* Nb<sub>4</sub>Ru<sub>4</sub>CN<sub>3</sub> [I4mm]: GGA-PBEsol longitudinal wave speed c<sub>L</sub> in a polycrystal 7.366 km/s, transverse sound velocity v<sub>t</sub> of the polycrystalline aggregate 4.125 km/s, elastic Debye temperature θ<sub>D</sub> 600.0 K
* Mo2Co3RhCu2 [C222]: GGA-PBEsol (remark: doubtful: it relaxed to a cell whose proportions differ from the given one's by over 8%) longitudinal wave speed c<sub>L</sub> in a polycrystal 6.273 km/s, transverse sound velocity v<sub>t</sub> of the polycrystalline aggregate 3.220 km/s, elastic Debye temperature θ<sub>D</sub> 468.8 K
* cesium rubidium chromium selenide (Cs<sub>2</sub>RbCr<sub>3</sub>Se<sub>6</sub>) [Cm]: GGA-PBEsol longitudinal wave speed c<sub>L</sub> in a polycrystal 3.938 km/s, transverse sound velocity v<sub>t</sub> of the polycrystalline aggregate 2.242 km/s, elastic Debye temperature θ<sub>D</sub> 254.6 K
* intermetallic CoNi<sub>4</sub>Cu<sub>5</sub> [C2/m]: GGA-PBEsol longitudinal wave speed c<sub>L</sub> in a polycrystal 5.652 km/s, transverse sound velocity v<sub>t</sub> of the polycrystalline aggregate 2.863 km/s, elastic Debye temperature θ<sub>D</sub> 431.9 K
* intermetallic CoNi<sub>2</sub> [C2/c]: GGA-PBEsol longitudinal wave speed c<sub>L</sub> in a polycrystal 6.470 km/s, transverse sound velocity v<sub>t</sub> of the polycrystalline aggregate 3.551 km/s, elastic Debye temperature θ<sub>D</sub> 540.1 K
* intermetallic NbFeNi<sub>2</sub> [I4/mmm]: GGA-PBEsol longitudinal wave speed c<sub>L</sub> in a polycrystal 6.147 km/s, transverse sound velocity v<sub>t</sub> of the polycrystalline aggregate 3.231 km/s, elastic Debye temperature θ<sub>D</sub> 469.8 K
* intermetallic Fe<sub>3</sub>Co<sub>5</sub> [I4/mmm]: GGA-PBEsol longitudinal wave speed c<sub>L</sub> in a polycrystal 5.932 km/s, transverse sound velocity v<sub>t</sub> of the polycrystalline aggregate 2.999 km/s, elastic Debye temperature θ<sub>D</sub> 453.7 K
* Sc<sub>9</sub>Bi<sub>3</sub>CN<sub>2</sub> [P-3m1]: GGA-PBEsol longitudinal wave speed c<sub>L</sub> in a polycrystal 5.374 km/s, transverse sound velocity v<sub>t</sub> of the polycrystalline aggregate 3.118 km/s, elastic Debye temperature θ<sub>D</sub> 393.9 K
* beryllium copper sulfide (Be<sub>3</sub>CuS<sub>4</sub>) [P-43m]: GGA-PBEsol longitudinal wave speed c<sub>L</sub> in a polycrystal 6.484 km/s, transverse sound velocity v<sub>t</sub> of the polycrystalline aggregate 2.858 km/s, elastic Debye temperature θ<sub>D</sub> 390.7 K
* intermetallic MoCoGa [F-43m]: MACE-MPA-0 (machine-learned potential) longitudinal wave speed c<sub>L</sub> in a polycrystal 5.735 km/s, transverse sound velocity v<sub>t</sub> of the polycrystalline aggregate 2.772 km/s, elastic Debye temperature θ<sub>D</sub> 375.9 K
* intermetallic Ni<sub>4</sub>Au [C2/m]: GGA-PBEsol (remark: doubtful: it relaxed to a cell whose proportions differ from the given one's by over 8%) longitudinal wave speed c<sub>L</sub> in a polycrystal 5.037 km/s, transverse sound velocity v<sub>t</sub> of the polycrystalline aggregate 2.460 km/s, elastic Debye temperature θ<sub>D</sub> 361.5 K
* magnesium vanadium nitride (MgVN<sub>2</sub>) [R-3m]: GGA-PBEsol longitudinal wave speed c<sub>L</sub> in a polycrystal 9.760 km/s, transverse sound velocity v<sub>t</sub> of the polycrystalline aggregate 5.961 km/s, elastic Debye temperature θ<sub>D</sub> 941.9 K
* intermetallic CoCu<sub>5</sub> [Pm]: r²SCAN longitudinal wave speed c<sub>L</sub> in a polycrystal 5.081 km/s, transverse sound velocity v<sub>t</sub> of the polycrystalline aggregate 2.434 km/s, elastic Debye temperature θ<sub>D</sub> 361.9 K
* Sc2Pt4SiGe [Amm2]: HSE longitudinal wave speed c<sub>L</sub> in a polycrystal 4.775 km/s, transverse sound velocity v<sub>t</sub> of the polycrystalline aggregate 2.473 km/s, elastic Debye temperature θ<sub>D</sub> 325.9 K
* Sr2Cu2BiSb [C2/m]: GGA-PBEsol longitudinal wave speed c<sub>L</sub> in a polycrystal 3.747 km/s, transverse sound velocity v<sub>t</sub> of the polycrystalline aggregate 2.219 km/s, elastic Debye temperature θ<sub>D</sub> 247.2 K
* lutetium scandium aluminum nitride (Lu<sub>2</sub>Sc<sub>4</sub>Al<sub>2</sub>N) [I4/mmm]: GGA-PBEsol longitudinal wave speed c<sub>L</sub> in a polycrystal 5.251 km/s, transverse sound velocity v<sub>t</sub> of the polycrystalline aggregate 3.156 km/s, elastic Debye temperature θ<sub>D</sub> 384.7 K
* SnGe<sub>4</sub>CSi<sub>2</sub> [P1]: SevenNet-0 (machine-learned potential) longitudinal wave speed c<sub>L</sub> in a polycrystal 4.443 km/s, transverse sound velocity v<sub>t</sub> of the polycrystalline aggregate 2.094 km/s, elastic Debye temperature θ<sub>D</sub> 257.2 K
* intermetallic Zr<sub>8</sub>Ga<sub>3</sub>Co [P422]: GGA-PBEsol longitudinal wave speed c<sub>L</sub> in a polycrystal 4.542 km/s, transverse sound velocity v<sub>t</sub> of the polycrystalline aggregate 1.809 km/s, elastic Debye temperature θ<sub>D</sub> 227.9 K
* BaSrSH<sub>2</sub> [C2/m]: WC longitudinal wave speed c<sub>L</sub> in a polycrystal 4.463 km/s, transverse sound velocity v<sub>t</sub> of the polycrystalline aggregate 2.567 km/s, elastic Debye temperature θ<sub>D</sub> 300.4 K
* Nb8NiPt3 [C2/m]: GGA-PBEsol longitudinal wave speed c<sub>L</sub> in a polycrystal 5.164 km/s, transverse sound velocity v<sub>t</sub> of the polycrystalline aggregate 2.476 km/s, elastic Debye temperature θ<sub>D</sub> 327.6 K
* Co3Ni8 [C2/m]: r²SCAN longitudinal wave speed c<sub>L</sub> in a polycrystal 6.207 km/s, transverse sound velocity v<sub>t</sub> of the polycrystalline aggregate 3.314 km/s, elastic Debye temperature θ<sub>D</sub> 502.1 K
* Rh6Al2B [Fm-3m]: MACE-MPA-0 (machine-learned potential) longitudinal wave speed c<sub>L</sub> in a polycrystal 5.850 km/s, transverse sound velocity v<sub>t</sub> of the polycrystalline aggregate 2.898 km/s, elastic Debye temperature θ<sub>D</sub> 405.8 K
* HfS<sub>2</sub> (hafnium disulfide) [Fd-3m]: r²SCAN longitudinal wave speed c<sub>L</sub> in a polycrystal 4.019 km/s, transverse sound velocity v<sub>t</sub> of the polycrystalline aggregate 2.404 km/s, elastic Debye temperature θ<sub>D</sub> 278.6 K
* AlIn<sub>2</sub>Ga<sub>5</sub>As<sub>7</sub>Sb [Pm]: MACE-MPA-0+D3(BJ) (machine-learned potential) longitudinal wave speed c<sub>L</sub> in a polycrystal 4.317 km/s, transverse sound velocity v<sub>t</sub> of the polycrystalline aggregate 2.231 km/s, elastic Debye temperature θ<sub>D</sub> 254.6 K